First-principles data

Crystal; Space group; Method; Result
orthorhombic WO(PO4); No. 33; r2SCAN+U; "principal component of the electric field gradient at the tungsten site -3.17 ×10²¹ V/m²; asymmetry parameter of the electric field gradient at W 0.36; principal component of the electric field gradient at the phosphorus site -0.83 ×10²¹ V/m²; asymmetry parameter of the electric field gradient at P 0.76"
RaMnSbF; P4/nmm; r2SCAN+rVV10; "principal component of the electric field gradient at the radium site 5.78 ×10²¹ V/m²; asymmetry parameter of the electric field gradient at Ra 0.00; principal component of the electric field gradient at the manganese site 1.30 ×10²¹ V/m²; asymmetry parameter of the electric field gradient at Mn 0.00; unsigned quadrupole coupling constant (QCC) of Mn 10.4 MHz; highest NQR transition frequency for Mn 3.11 MHz"
tetragonal TiIrCuZn; No. 119; DFT (r2SCAN); "principal component of the electric field gradient at the titanium site -0.53 ×10²¹ V/m²; asymmetry parameter of the electric field gradient at Ti 0.00; unsigned quadrupole coupling constant (QCC) of Ti 3.18 MHz; highest NQR transition frequency for Ti 0.682 MHz; principal component of the electric field gradient at the copper site 0.42 ×10²¹ V/m²; asymmetry parameter of the electric field gradient at Cu 0.00"
hexagonal La10Ga3Sb3; No. 189; DFT (r2SCAN); "principal component of the electric field gradient at the gallium site 2.93 ×10²¹ V/m²; asymmetry parameter of the electric field gradient at Ga 0.74; unsigned quadrupole coupling constant (QCC) of Ga 12.1 MHz; highest NQR transition frequency for Ga 6.59 MHz; principal component of the electric field gradient at the antimony site 7.59 ×10²¹ V/m²; asymmetry parameter of the electric field gradient at Sb 0.31"
LaIrSi2; Cmcm; DFT (r2SCAN); "principal component of the electric field gradient at the lanthanum site 4.25 ×10²¹ V/m²; asymmetry parameter of the electric field gradient at La 0.28; unsigned quadrupole coupling constant (QCC) of La 21.2 MHz; highest NQR transition frequency for La 4.50 MHz"
tetragonal ordered ScAs0.5P0.5; No. 123; DFT (r2SCAN); "principal component of the electric field gradient at the arsenic site -0.16 ×10²¹ V/m²; asymmetry parameter of the electric field gradient at As 0.00; unsigned quadrupole coupling constant (QCC) of As 1.18 MHz; highest NQR transition frequency for As 0.592 MHz; principal component of the electric field gradient at the phosphorus site 0.05 ×10²¹ V/m²; asymmetry parameter of the electric field gradient at P 0.00"
rhombohedral RbLi2YCl6; No. 148; r2SCAN+rVV10; "principal component of the electric field gradient at the rubidium site -4.27 ×10²¹ V/m²; asymmetry parameter of the electric field gradient at Rb 0.00; unsigned quadrupole coupling constant (QCC) of Rb 13.8 MHz; highest NQR transition frequency for Rb 6.89 MHz; principal component of the electric field gradient at the lithium site 0.00 ×10²¹ V/m²; principal component of the electric field gradient at the yttrium site 2.22 ×10²¹ V/m²"
tetragonal La2Pt4Ge3Bi; No. 115; DFT (r2SCAN); "principal component of the electric field gradient at the lanthanum site 6.12 ×10²¹ V/m²; asymmetry parameter of the electric field gradient at La 0.29; unsigned quadrupole coupling constant (QCC) of La 30.5 MHz; highest NQR transition frequency for La 6.47 MHz; principal component of the electric field gradient at the bismuth site -32.9 ×10²¹ V/m²; asymmetry parameter of the electric field gradient at Bi 0.00"
CaTaNi10; Pmmm; DFT (r2SCAN); "principal component of the electric field gradient at the calcium site 2.56 ×10²¹ V/m²; asymmetry parameter of the electric field gradient at Ca 0.05; unsigned quadrupole coupling constant (QCC) of Ca 2.53 MHz; highest NQR transition frequency for Ca 0.541 MHz; principal component of the electric field gradient at the tantalum site 31.5 ×10²¹ V/m²; asymmetry parameter of the electric field gradient at Ta 0.22"
orthorhombic ZrCoH3; No. 63; DFT (r2SCAN); "principal component of the electric field gradient at the zirconium site -3.45 ×10²¹ V/m²; asymmetry parameter of the electric field gradient at Zr 0.58; unsigned quadrupole coupling constant (QCC) of Zr 14.7 MHz; highest NQR transition frequency for Zr 4.16 MHz; principal component of the electric field gradient at the cobalt site 6.21 ×10²¹ V/m²; asymmetry parameter of the electric field gradient at Co 0.40"
NaLiNbBr6; P-31c; r2SCAN+rVV10; "principal component of the electric field gradient at the bromine site 18.6 ×10²¹ V/m²; asymmetry parameter of the electric field gradient at Br 0.51; unsigned quadrupole coupling constant (QCC) of Br 139 MHz; highest NQR transition frequency for Br 72.4 MHz"
cubic BaPd4Sn12; No. 204; DFT (r2SCAN); "principal component of the electric field gradient at the barium site 0.00 ×10²¹ V/m²; principal component of the electric field gradient at the palladium site 0.62 ×10²¹ V/m²; asymmetry parameter of the electric field gradient at Pd 0.00; unsigned quadrupole coupling constant (QCC) of Pd 9.95 MHz; highest NQR transition frequency for Pd 2.99 MHz; principal component of the electric field gradient at the tin site 10.8 ×10²¹ V/m²"
monoclinic LaYCo; No. 11; DFT (r2SCAN); "principal component of the electric field gradient at the cobalt site -6.50 ×10²¹ V/m²; asymmetry parameter of the electric field gradient at Co 0.42; unsigned quadrupole coupling constant (QCC) of Co 66.0 MHz; highest NQR transition frequency for Co 13.9 MHz"
hexagonal GaHfTa2N2; No. 194; DFT (r2SCAN); "principal component of the electric field gradient at the gallium site -13.7 ×10²¹ V/m²; asymmetry parameter of the electric field gradient at Ga 0.00; unsigned quadrupole coupling constant (QCC) of Ga 56.6 MHz; highest NQR transition frequency for Ga 28.3 MHz; principal component of the electric field gradient at the hafnium site -1.02 ×10²¹ V/m²; asymmetry parameter of the electric field gradient at Hf 0.00"
tetragonal CaMg6ZnO8; No. 123; DFT (r2SCAN); "principal component of the electric field gradient at the calcium site 3.63 ×10²¹ V/m²; asymmetry parameter of the electric field gradient at Ca 0.00; unsigned quadrupole coupling constant (QCC) of Ca 3.58 MHz; highest NQR transition frequency for Ca 0.767 MHz; principal component of the electric field gradient at the zinc site -0.187 ×10²¹ V/m²; asymmetry parameter of the electric field gradient at Zn 0.00"
YSn; Cmcm; DFT (r2SCAN); "principal component of the electric field gradient at the yttrium site -0.80 ×10²¹ V/m²; asymmetry parameter of the electric field gradient at Y 0.92; principal component of the electric field gradient at the tin site -13.5 ×10²¹ V/m²; asymmetry parameter of the electric field gradient at Sn 0.29"
KTl2InF6; P21/c; DFT (r2SCAN); "principal component of the electric field gradient at the indium site -1.95 ×10²¹ V/m²; asymmetry parameter of the electric field gradient at In 0.63; unsigned quadrupole coupling constant (QCC) of In 36.4 MHz; highest NQR transition frequency for In 5.86 MHz"
tetragonal MgNiSn; No. 129; DFT (r2SCAN); "principal component of the electric field gradient at the magnesium site -0.32 ×10²¹ V/m²; asymmetry parameter of the electric field gradient at Mg 0.00; unsigned quadrupole coupling constant (QCC) of Mg 1.56 MHz; highest NQR transition frequency for Mg 0.469 MHz; principal component of the electric field gradient at the nickel site 0.35 ×10²¹ V/m²; asymmetry parameter of the electric field gradient at Ni 0.00"
tetragonal V2Ir3Ga; No. 123; DFT (r2SCAN); "principal component of the electric field gradient at the vanadium site 0.78 ×10²¹ V/m²; asymmetry parameter of the electric field gradient at V 0.58; unsigned quadrupole coupling constant (QCC) of V 0.979 MHz; highest NQR transition frequency for V 0.202 MHz; principal component of the electric field gradient at the gallium site -2.91 ×10²¹ V/m²; asymmetry parameter of the electric field gradient at Ga 0.03"
monoclinic La4Mg5Co2; No. 10; DFT (r2SCAN); "principal component of the electric field gradient at the cobalt site 5.02 ×10²¹ V/m²; asymmetry parameter of the electric field gradient at Co 0.97; unsigned quadrupole coupling constant (QCC) of Co 51.0 MHz; highest NQR transition frequency for Co 9.82 MHz"
orthorhombic CaNi2Al3; No. 63; DFT (r2SCAN); "principal component of the electric field gradient at the calcium site -1.69 ×10²¹ V/m²; asymmetry parameter of the electric field gradient at Ca 0.05; unsigned quadrupole coupling constant (QCC) of Ca 1.67 MHz; highest NQR transition frequency for Ca 0.357 MHz; principal component of the electric field gradient at the nickel site -2.69 ×10²¹ V/m²; asymmetry parameter of the electric field gradient at Ni 0.65"
cubic CeCu6O8Br; No. 225; DFT (r2SCAN); "principal component of the electric field gradient at the copper site -6.29 ×10²¹ V/m²; asymmetry parameter of the electric field gradient at Cu 0.03; unsigned quadrupole coupling constant (QCC) of Cu 33.4 MHz; highest NQR transition frequency for Cu 16.7 MHz; principal component of the electric field gradient at the oxygen site -9.59 ×10²¹ V/m²; asymmetry parameter of the electric field gradient at O 0.14"
hexagonal Tm5Ge3C; No. 193; DFT (r2SCAN); "principal component of the electric field gradient at the germanium site 9.72 ×10²¹ V/m²; asymmetry parameter of the electric field gradient at Ge 0.20; unsigned quadrupole coupling constant (QCC) of Ge 46.1 MHz; highest NQR transition frequency for Ge 7.65 MHz; principal component of the electric field gradient at the carbon site -1.18 ×10²¹ V/m²; asymmetry parameter of the electric field gradient at C 0.00"
monoclinic Ba3Rh2Zn; No. 14; DFT (r2SCAN); "principal component of the electric field gradient at the zinc site -10.4 ×10²¹ V/m²; asymmetry parameter of the electric field gradient at Zn 0.09; unsigned quadrupole coupling constant (QCC) of Zn 30.6 MHz; highest NQR transition frequency for Zn 9.17 MHz"